Task: estimate the rSCAN result for barium monosilicide [Cmcm, No. 63].
Answer: DOS within ~0.2 eV of E<sub>F</sub> 0.245 states/eV per atom